| Crystal | Case | Theory | Remark | Result |
|---|---|---|---|---|
| bare Ir(111) | Si atom (in CH3Cl2Si; bonded to C and 2 Cl, and to Ir of the surface) of reacted SiMeCl3 (split into CH3Cl2Si (on Ir) and Cl (on Ir)), coverage 0.98 per nm² | r2SCAN+rVV10 | other products may be lower | bond length Si-C 1.86 Å; shortest bond length Si-Cl 2.08 Å; longest bond length Si-Cl 2.20 Å; bond length Si-Ir (to the surface) 2.29 Å; height above the adsorbate-free surface's top heavy atom 2.4 Å |
| gas-phase dissociative ionization e⁻ + Ru(allyl)Cl(CO)3 → Ru(allyl)(CO)3 + Cl⁺ + 2 e⁻ | - | B2GP-PLYP-D3(BJ)//ωB97X-D3(BJ) | not checked against measurements | thermochemical threshold energy at 0 K 16.35 eV |
| a-SiO2 (4.1 OH/nm²) | N atom (in C5H15N2Si; bonded to 2 C and Si) of the adsorbed product of the step O-H* + SiMe2(NMe2)2 → O-SiMe(NMe2)2* + CH4, coverage 0.69 per nm² | r2SCAN ΔSCF on r2SCAN+rVV10 geometries | not checked against measurements; one small patch, and a learned potential made the glass; the surface is metastable, as it has a lower form; the product may have lower forms | core-level N 1s binding-energy shift (relative to N bonded to 2 C and Si in gaseous SiMe2(NMe2)2) 0.27 eV; initial-state part of the N 1s shift (relative to N bonded to 2 C and Si in gaseous SiMe2(NMe2)2) 0.90 eV; final-state (screening) part of the N 1s shift (relative to N bonded to 2 C and Si in gaseous SiMe2(NMe2)2) -0.63 eV |
| underdense amorphous InGaZnO4 of density 4.75 g/cm³ | Zn atom (bonded to 4 O; 2.85 Å from the defect) at an O vacancy (charge +2; the missing O was bonded to 2 In and 1 Ga; nearest metals In at 2.2 Å, Ga at 2.3 Å, Zn at 2.8 Å and In at 3.3 Å) | r2SCAN | not checked against measurements; a learned potential made the glass; includes a lasting rearrangement of the glass; without the cell's charged background, about 0.2 eV higher per unit of positive charge; with the core hole its sign may differ | initial-state Zn 1s binding-energy shift (relative to its element's mean in the defect-free film) -0.05 eV; initial-state Zn 1s binding-energy shift (relative to the same atom without the defect) 0.11 eV |
| F on O's site in amorphous In-Ga-Zn oxide (In:Ga:Zn = 2:1:1) | at an O site originally bonded to In at 2.10 Å, In at 2.17 Å, In at 2.19 Å, In at 2.38 Å | HSE06 | a learned potential made the glass; not checked against measurements; one site in one model; the ion has left its site, so it's more like an interstitial near a neutral vacancy | transition level below conduction band (+1/-1) -0.68 eV |
| AlN(10-10), with one NH2 on each top Al and one H on each top N | F atom (in F5W; bonded to W) of the adsorbed product of the step N-H* + WF6 → N-WF5* + HF, coverage 1.08 per nm² | r2SCAN on r2SCAN+rVV10 geometries | the product may have lower forms | Bader charge of F (ground state) -0.68 e; Bader charge of F (with the core hole, counting its charge) 0.03 e; adsorbate's gain of Bader electrons with the core hole (which overstates the charge transfer) 0.33 |
| single Mo adatom on Pt(1 ML, pseudomorphic)/Ru(0001) | - | transition-state theory on RPBE with r2SCAN+rVV10's prefactor | not checked against measurements; the added element's arrangement is assumed | rate per path of hopping in the easiest direction (25 °C) 8.1e+09 s⁻¹; rate per path of hopping in the easiest direction (100 °C) 2.4e+10 s⁻¹; rate per path of hopping in the easiest direction (250 °C) 8.4e+10 s⁻¹ |
| baddeleyite-type hafnium oxide | substitutional Tc impurity at the Hf site, net spin 2 μB at charge -1 and 1 μB at charge -2 | HSE06 | the host also self-traps holes; such energies were too low in their lab check | vertical emission energy if radiative (hole capture at charge -2) 4.02 eV; vertical photoionization energy (hole release from charge -1) 5.71 eV |
| the reaction cyclo[CCCHCHCHCH]* + O* → cyclo[CCCCHCHCH]* + OH* on Mo(321) | - | harmonic transition-state theory on rev-vdW-DF2 | this method missed its lab check on barriers; the barrier may be too low, as DFT didn't follow the whole path | log10 of the forward rate constant in s⁻¹ (200 °C, per site at unit coverages) -3.7; log10 of the forward rate constant in s⁻¹ (300 °C, per site at unit coverages) -0.9; log10 of the forward rate constant in s⁻¹ (400 °C, per site at unit coverages) 1.1; log10 of the backward rate constant in s⁻¹ (300 °C, per site at unit coverages) 4.8 |
| F⁻-mediated splitting of GeH2(OH)-SiH3 (SiGe model cluster) at its Ge–Si bond under aqueous conditions | 3 further explicit waters, etchant at 1 mol/L, an alternative to the lowest path found, direct path with no adduct | ωB97M-V/SMD//B3LYP-D4 | this method missed its lab check; rough, as a constrained structure stands in for a saddle; ωB97M-V's barriers for Ge and SiGe are far above those from measured etch rates | Gibbs energy barrier at 25 °C (largest rise from the reactants or any minimum reached first) 136.4 kJ/mol |
| interstitial O at the coincidence interface of B20 CoSi(001) with TiN(001) | one solute atom per 0.77 nm², matched at 4:9 surface cells, rotated by 0°, TiN strained by -2.4% and -2.4% | PBEsol | the same calculation in r2SCAN missed its lab check; an idealized interface, with no sites tried inside the TiN; the interface was relaxed in a higher electronic state | Rice-Wang change in the work of separation per solute atom (negative if embrittling) (solute on the CoSi fracture surface) -0.43 eV |
| otherwise clean Si(001)-2×1, with its top two layers of Ge | reaction Cl* + H* → HCl(g) (recombinative desorption) at the two atoms of one dimer (Ge-Cl and Ge-H), 2.36 nm² cell | rev-vdW-DF2//r2SCAN+rVV10 | not checked against measurements | reaction energy (to the separated products) 1.57 eV; reaction energy (to the adsorbed products, before desorption) 1.31 eV; desorption energy of the gaseous product 0.26 eV |
| non-crystalline In–Ga–Zn oxide with [In]:[Ga]:[Zn] = 1:4:1 | O atom (bonded to 3 Ga at 1.86 to 1.99 Å), defect-free, quenched sample 1 | HSE06 on r2SCAN geometries | such values missed their lab check; a learned potential made the glass | quadrupole coupling C_Q of ¹⁷O 6.51 MHz |
| hydroxylated α-Al2O3(0001), with 15.3 bridging OH per nm² | reaction O-AlEt2* + H2O → O-AlEt(OH)* + C2H6 (co-reactant's ligand exchange; following O-H* + AlEt3 → O-AlEt2* + C2H6; the grafted Al is bonded to one O and one OH of the surface), 1.37 nm² cell | r2SCAN+rVV10 | this method missed its lab check on barriers | activation barrier (from the adsorbed state) 0.65 eV; transition-state energy (relative to the separated reactants) -0.05 eV; reverse barrier (from the adsorbed products) 2.06 eV |
| CH adspecies on the Si termination of tetragonal WSi2(112) | - | RPBE//rev-vdW-DF2 | the same calculation in rev-vdW-DF2 missed its lab check; the surface itself rearranges | formation energy (against CH4(g) and H2(g)) 1.14 eV |
| dissociative attachment of a free electron to GeH(CF3) (gas phase, products Ge(CF3)⁻ and H) | - | ωB97M-V//ωB97X-D3(BJ) | not checked against measurements | thermochemical threshold energy at 0 K 1.22 eV |